First-principles data

CF on bare C54-phase TiSi₂(001), intact molecule, surface coverage 0.64 nm^-2 / RPBE (remark: may include a relaxation of the slab itself; the thin slab distorts; the surface is metastable, as it has a lower form; at best metastable, as a reacted form is lower in r2SCAN+rVV10) / shortest C(adsorbate)-Si(surface) bond length: 1.88 angstrom
CH3CH(CH3)NC(CH2)NCH(CH3)CH3 adsorbed on Si-terminated NiSi2(111) / rev-vdW-DF2 / shortest adsorbate-to-substrate C–Si bond distance: 1.91 angstrom / shortest adsorbate-to-substrate C–Ni bond distance: 2.11 angstrom / shortest adsorbate-to-substrate N–Si bond distance: 1.73 angstrom / length of the longest C-C bond within the adsorbed species: 1.55 angstrom / largest C-N bond length inside the adsorbate: 1.48 angstrom
clean Si-Co-Si trilayer-terminated CoSi₂(111) with adsorbed CF, intact molecule, surface coverage 0.91 nm^-2 / vdW-DF2 (remark: at best metastable, as a reacted form is lower in r2SCAN+rVV10; a bond of the surface opens) / shortest C(adsorbate)-Si(surface) bond length: 2.00 angstrom
surface-bound CCCCC on silicon-terminated tetragonal WSi₂(112) / rev-vdW-DF2 (remark: the surface itself rearranges) / shortest adsorbate-to-substrate C–Si bond distance: 1.83 angstrom / shortest adsorbate-to-substrate C–W bond distance: 2.26 angstrom / length of the longest C-C bond within the adsorbed species: 1.46 angstrom
CH₃CH₂CH₂C(ads) on TiSi(210) (Si-term., b < c < a) / rev-vdW-DF2 / shortest adsorbate-to-substrate C–Si bond distance: 1.91 angstrom / shortest adsorbate-to-substrate C–Ti bond distance: 2.05 angstrom / shortest adsorbate-to-substrate H–Ti bond distance: 2.05 angstrom / length of the longest C-C bond within the adsorbed species: 1.54 angstrom / internal C-H bond length of the adsorbate: 1.16 angstrom
CH₂NH(ads) on HfSi(210) (Si-term., b < c < a) / rev-vdW-DF2 / shortest adsorbate-to-substrate C–Si bond distance: 1.94 angstrom / shortest adsorbate-to-substrate N–Hf bond distance: 2.23 angstrom / internal C-H bond length of the adsorbate: 1.11 angstrom / internal C-N bond length of the adsorbate: 1.48 angstrom / internal N-H bond length of the adsorbate: 1.03 angstrom
CH₃CCH on the Sc/Si-terminated ScSi(010) surface (c < a < b setting) / rev-vdW-DF2 / shortest adsorbate-to-substrate C–Si bond distance: 1.93 angstrom / shortest adsorbate-to-substrate C–Sc bond distance: 2.37 angstrom / largest C-H bond length inside the adsorbate: 1.11 angstrom / length of the longest C-C bond within the adsorbed species: 1.52 angstrom
HCO adsorbed on the Si-terminated Mo₃Si(110) surface / rev-vdW-DF2 / shortest adsorbate-to-substrate C–Si bond distance: 2.03 angstrom / shortest adsorbate-to-substrate C–Mo bond distance: 2.16 angstrom / shortest adsorbate-to-substrate O–Mo bond distance: 2.03 angstrom / internal C-H bond length of the adsorbate: 1.11 angstrom / internal C-O bond length of the adsorbate: 1.36 angstrom
CF₃ adsorbed on the clean NiSi(010) surface, indexed in the Pnma setting with b shortest, intact molecule, surface coverage 0.89 nm^-2 / rev-vdW-DF2 (remark: may include a relaxation of the slab itself; the thin slab distorts; the surface is metastable, as it has a lower form; at best metastable, as a reacted form is lower in r2SCAN+rVV10) / shortest C(adsorbate)-Si(surface) bond length: 1.98 angstrom
SiC* on the Si-terminated RhSi(011) surface (MnP structure type, axes b < a < c) / rev-vdW-DF2 (remark: the surface itself rearranges) / shortest adsorbate-to-substrate C–Si bond distance: 1.78 angstrom / shortest adsorbate-to-substrate C–Rh bond distance: 2.21 angstrom / shortest adsorbate-to-substrate Si–Rh bond distance: 2.46 angstrom / d_min(Si_ads-Si_surf): 2.71 angstrom / internal C-Si bond length of the adsorbate: 1.83 angstrom
CHCHCHCC adsorbed on the Si-terminated NbSi₂(101̄2) surface / rev-vdW-DF2 / shortest adsorbate-to-substrate C–Si bond distance: 1.85 angstrom / shortest adsorbate-to-substrate C–Nb bond distance: 2.31 angstrom / length of the longest C-C bond within the adsorbed species: 1.47 angstrom / internal C-H bond length of the adsorbate: 1.10 angstrom
CH₂CCH on Si-terminated hexagonal MoSi₂(101̄1) / rev-vdW-DF2 / shortest adsorbate-to-substrate C–Si bond distance: 1.87 angstrom / shortest adsorbate-to-substrate C–Mo bond distance: 2.40 angstrom / largest C-H bond length inside the adsorbate: 1.10 angstrom / length of the longest C-C bond within the adsorbed species: 1.49 angstrom
CH₂OH adsorbed on the Si-terminated TaSi₂(101̄2) surface / rev-vdW-DF2 / shortest adsorbate-to-substrate C–Si bond distance: 1.92 angstrom / shortest adsorbate-to-substrate O–Ta bond distance: 2.29 angstrom / internal C-H bond length of the adsorbate: 1.10 angstrom / internal C-O bond length of the adsorbate: 1.48 angstrom / internal O-H bond length of the adsorbate: 0.99 angstrom
cod adsorbed on Si-terminated PtSi(011) (axes b < a < c), cod: 1,5-cyclooctadiene / rev-vdW-DF2 / shortest adsorbate-to-substrate C–Si bond distance: 1.95 angstrom / length of the longest C-C bond within the adsorbed species: 1.57 angstrom
CH₂NCHC* on Co/Si-terminated CoSi(100) / rev-vdW-DF2 / shortest adsorbate-to-substrate C–Si bond distance: 1.84 angstrom / shortest adsorbate-to-substrate C–Co bond distance: 2.21 angstrom / shortest adsorbate-to-substrate N–Co bond distance: 1.93 angstrom / d_C–C of the adsorbed species: 1.44 angstrom / internal C-H bond length of the adsorbate: 1.10 angstrom / largest C-N bond length inside the adsorbate: 1.44 angstrom
Zr(CH2)(CH3)Cp2 adsorbed on Si-terminated ZrSi2(021) (axes c < a < b) / rev-vdW-DF2 / shortest adsorbate-to-substrate C–Si bond distance: 1.90 angstrom / shortest adsorbate-to-substrate C–Zr bond distance: 2.53 angstrom / largest Zr-C bond length inside the adsorbate: 2.56 angstrom / length of the longest C-C bond within the adsorbed species: 1.43 angstrom